Relaxed structures from a DFT study of the reaction Ru(cod)(CO)3* → Ru(cyclo[CCH2CH2CHCHCH2CH2CH])(CO)3* + H* on Ru(0001) precovered with 10.1 H per nm²

They can include metastable forms and reference structures, such as a clean host or a free molecule. Learned potentials proposed many of the starting structures, and made any amorphous part.

A slab (H16Ru100), relaxed in rev-vdW-DF2 with the first 50 atoms held:
116
Lattice="13.5531 0 0 -6.7765 11.7373 0 0 0 25" pbc="T T F"
Ru 0 1.565 6
Ru 2.711 1.565 6
Ru 5.421 1.565 6
Ru 8.132 1.565 6
Ru 10.842 1.565 6
Ru -1.355 3.912 6
Ru 1.355 3.912 6
Ru 4.066 3.912 6
Ru 6.777 3.912 6
Ru 9.487 3.912 6
Ru -2.711 6.26 6
Ru 0 6.26 6
Ru 2.711 6.26 6
Ru 5.421 6.26 6
Ru 8.132 6.26 6
Ru -4.066 8.607 6
Ru -1.355 8.607 6
Ru 1.355 8.607 6
Ru 4.066 8.607 6
Ru 6.776 8.607 6
Ru -5.421 10.955 6
Ru -2.711 10.955 6
Ru 0 10.955 6
Ru 2.711 10.955 6
Ru 5.421 10.955 6
Ru 1.355 0.782 8.138
Ru 4.066 0.782 8.138
Ru 6.777 0.782 8.138
Ru 9.487 0.782 8.138
Ru 12.198 0.782 8.138
Ru 0 3.13 8.138
Ru 2.711 3.13 8.138
Ru 5.421 3.13 8.138
Ru 8.132 3.13 8.138
Ru 10.843 3.13 8.138
Ru -1.355 5.477 8.138
Ru 1.355 5.477 8.138
Ru 4.066 5.477 8.138
Ru 6.777 5.477 8.138
Ru 9.487 5.477 8.138
Ru -2.711 7.825 8.138
Ru 0 7.825 8.138
Ru 2.711 7.825 8.138
Ru 5.421 7.825 8.138
Ru 8.132 7.825 8.138
Ru -4.066 10.172 8.138
Ru -1.355 10.172 8.138
Ru 1.355 10.172 8.138
Ru 4.066 10.172 8.138
Ru 6.777 10.172 8.138
Ru 0 1.565 10.267
Ru 2.711 1.565 10.269
Ru 5.421 1.564 10.269
Ru 8.134 1.562 10.262
Ru 10.842 1.564 10.264
Ru -1.355 3.914 10.263
Ru 1.355 3.914 10.258
Ru 4.066 3.914 10.257
Ru 6.779 3.912 10.256
Ru 9.489 3.913 10.259
Ru -2.707 6.256 10.263
Ru 0.007 6.263 10.261
Ru 2.71 6.26 10.27
Ru 5.419 6.264 10.267
Ru 8.131 6.259 10.269
Ru -4.063 8.605 10.269
Ru -1.351 8.604 10.257
Ru 1.357 8.6 10.262
Ru 4.061 8.604 10.251
Ru 6.777 8.606 10.265
Ru -5.419 10.955 10.271
Ru -2.707 10.953 10.27
Ru 0.007 10.953 10.262
Ru 2.713 10.951 10.271
Ru 5.42 10.956 10.263
Ru -1.318 5.494 12.346
Ru 1.355 5.486 12.326
Ru 4.061 5.48 12.327
Ru 0.006 7.821 12.324
Ru 2.711 7.824 12.324
Ru 5.391 7.832 12.341
Ru 1.361 10.132 12.346
Ru 4.072 10.133 12.342
Ru 1.361 0.783 12.391
Ru 4.066 0.78 12.392
Ru 6.775 0.759 12.392
Ru 9.486 0.759 12.394
Ru 12.202 0.757 12.391
Ru 8.115 3.141 12.386
Ru 10.863 3.14 12.389
Ru 0.014 3.159 12.362
Ru 2.711 3.17 12.362
Ru 5.405 3.162 12.364
Ru 6.736 5.473 12.368
Ru 9.506 5.491 12.393
Ru -2.676 7.82 12.363
Ru 8.115 7.834 12.392
Ru -1.332 10.142 12.363
Ru -4.064 10.174 12.394
Ru 6.76 10.16 12.362
H 2.712 0.004 13.442
H -1.355 2.365 13.414
H 1.36 2.406 13.421
H 4.065 2.405 13.421
H 6.773 2.365 13.41
H 9.486 2.35 13.403
H -2.689 4.708 13.422
H 8.116 4.693 13.412
H -4.051 7.033 13.419
H 6.725 7.034 13.417
H -2.663 9.36 13.429
H 8.111 9.375 13.434
H -1.334 11.725 13.426
H 1.354 11.713 13.425
H 4.059 11.712 13.423
H 6.755 11.73 13.434
